Calculated properties

When polar orthorhombic (Pca21) ZrO<sub>2</sub> with Zn on 6.25% of the cation sites and W on 6.25% of the cation sites (stress-free, one quasi-random Zr28Zn2W2O64 cell, single domain, axis 1 the long one and 3 along the polarization as counted from fluorite) is calculated with PBEsol (remark: not checked against measurements), the piezoelectric coefficient d<sub>33</sub> is -2.3 pm/V, the piezoelectric coefficient d<sub>31</sub> is -5.3 pm/V, the piezoelectric coefficient d<sub>32</sub> is -2.9 pm/V, the piezoelectric coefficient d<sub>15</sub> is -4.1 pm/V, the piezoelectric coefficient d<sub>24</sub> is 10.8 pm/V and the effective piezoelectric coefficient d33,f of a clamped film along c is -4.74 pm/V.